Simulation summary

With HSE06 hybrid DFT, we obtain for Mg3ZnO4 (Pm-3m) an E_form of -2.46 eV atom⁻¹. Calculations on AlGe2Si2As (Imm2) (temperature: 300) with r2SCAN meta-GGA yield a lattice thermal conductivity along the most conductive direction at 300 K (BTE, r2SCAN) of 83.56 W/(m K), an isotopically pure average lattice thermal conductivity at 300 K (r2SCAN, BTE) of 83.60 W/(m K), a proportion of heat-carrying phonon scattering due to four-phonon interactions in an r2SCAN BTE calculation at 300 K of 13.3 %, a Λ at κ_cum/κ_L = 0.5 (r2SCAN phonon BTE, 300 K) of 516.4 nm, a κ_ph,a (300 K, r2SCAN BTE) of 83.56 W/(m K) and a b-axis lattice thermal conductivity at 300 K from the Boltzmann transport equation with r2SCAN of 52.64 W/(m K). With HSE06 hybrid DFT, we obtain for NaCa3Mg8P7S (P3m1) a mean atomic volume of 21.7 Å^3/atom. With an index that was given by hand, we obtain for Bi2Rh2O7 (Fd-3m) (gap: HSE06, wavelength: 248, period: 100, width: 30, height: 150) (remark: with an index that was given by hand) a WGP extinction ratio at 248 nm of 65.6 dB, a wire-grid polarizer transmittance at 248 nm of 41 %, an optical constant n of the film at a wavelength of 248 nm of 2.77 and a k_film(248 nm) of 1.61. With r2SCAN meta-GGA, we obtain for Ce2Ta3V3S12 (P-62m) a magnetic moment of 0.10 μ_B/atom. With HSE06 hybrid DFT, we obtain for Mg2In2O5 (Cmcm) an E_form of -2.06 eV atom⁻¹. Calculations on VW4 (R-3m) with r2SCAN meta-GGA yield an E_form of -0.08 eV atom⁻¹. With r2SCAN meta-GGA, we obtain for GaO (P42/m) a r2SCAN electronic dielectric constant of 3.77. Calculations on the (201) surface of Ge5P6 (C2/m) with r2SCAN meta-GGA yield a surface energy of 0.23 J/m2. With r2SCAN meta-GGA, we obtain for Al17P6 (P-4m2) a mean atomic volume of 18.9 Å^3/atom. Calculations on AgMg4V3O12 (I-42d) (temperature: 300) with Boltzmann equation in the hybrid HSE06 yield a direction-averaged lattice thermal conductivity κ_lat at 300 K from the HSE06 phonon BTE of 2.66 W/(m K), a κ_L along the lowest-κ direction at 300 K (HSE06, BTE) of 2.10 W/(m K), a κ_L,max/κ_L,min at 300 K (HSE06, BTE) of 1.40, a mean phonon Γ/ω (HSE06, 300 K) of 2.7 % and a coherence (tunnelling) conductivity normalised to total κ_L at 300 K (HSE06 + BTE) of 30.40 %. Calculations on the (010) Ba2Hg(BO3)2 surface (Pbca) with r2SCAN meta-GGA yield a surface energy of 0.39 J/m2.